Computed values

Na2Sn4O9 (P-3c1) was studied in DD-RSH-CAM with spin-orbit coupling, where its calculated energy by which the lowest direct gap exceeds the band gap with the DD-RSH-CAM functional equals 0.00 eV. Within DD-RSH-CAM with spin-orbit coupling, chalcopyrite silver gallium diselenide is found to have a calculated energy by which the lowest direct gap exceeds the band gap with the DD-RSH-CAM functional of 0.00 eV. In4SnO8 (C2/m) was studied in DD-RSH-CAM with spin-orbit coupling, where its calculated energy by which the lowest direct gap exceeds the band gap with the DD-RSH-CAM functional equals 0.06 eV. Within DD-RSH-CAM with spin-orbit coupling, monoclinic O5Pb2W (C2/m) is found to have a calculated energy by which the lowest direct gap exceeds the band gap with the DD-RSH-CAM functional of 0.39 eV. hexagonal Na6S4Zn (P63mc) was studied in DD-RSH-CAM with spin-orbit coupling, where its calculated energy by which the lowest direct gap exceeds the band gap with the DD-RSH-CAM functional equals 0.00 eV. Within DD-RSH-CAM with spin-orbit coupling, monoclinic AgHgS (C2/m) is found to have a calculated energy by which the lowest direct gap exceeds the band gap with the DD-RSH-CAM functional of 0.11 eV. Within DD-RSH-CAM with spin-orbit coupling, orthorhombic Cd2SnO4 (cadmium orthostannate) (Pbam) is found to have a calculated energy by which the lowest direct gap exceeds the band gap with the DD-RSH-CAM functional of 0.06 eV. pyrochlore lanthanum zirconate was studied in DD-RSH-CAM with spin-orbit coupling, where its calculated energy by which the lowest direct gap exceeds the band gap with the DD-RSH-CAM functional equals 0.01 eV. Within DD-RSH-CAM with spin-orbit coupling, triclinic B2Ga2H2O18P4Rb2 (P1) is found to have a calculated energy by which the lowest direct gap exceeds the band gap with the DD-RSH-CAM functional of 0.00 eV. TlHfF5 (P21/c) was studied in DD-RSH-CAM with spin-orbit coupling, where its calculated energy by which the lowest direct gap exceeds the band gap with the DD-RSH-CAM functional equals 0.06 eV. Within DD-RSH-CAM with spin-orbit coupling, orthorhombic CdSnO3 (cadmium metastannate) (Pnma) is found to have a calculated energy by which the lowest direct gap exceeds the band gap with the DD-RSH-CAM functional of 0.00 eV. orthorhombic InS3Sc (Cmc21) was studied in DD-RSH-CAM with spin-orbit coupling, where its calculated energy by which the lowest direct gap exceeds the band gap with the DD-RSH-CAM functional equals 0.07 eV. Within DD-RSH-CAM with spin-orbit coupling, Tl2CdTe2 (P21/c) is found to have a calculated energy by which the lowest direct gap exceeds the band gap with the DD-RSH-CAM functional of 0.16 eV. Within DD-RSH-CAM with spin-orbit coupling, SiAsTe3 (R-3) is found to have a calculated energy by which the lowest direct gap exceeds the band gap with the DD-RSH-CAM functional of 0.06 eV. Within DD-RSH-CAM with spin-orbit coupling, triclinic Mo2RuSe4 (P-1) is found to have a calculated energy by which the lowest direct gap exceeds the band gap with the DD-RSH-CAM functional of 0.00 eV. Within DD-RSH-CAM with spin-orbit coupling, Sr4CaO5 (R-3m) is found to have a calculated energy by which the lowest direct gap exceeds the band gap with the DD-RSH-CAM functional of 0.14 eV.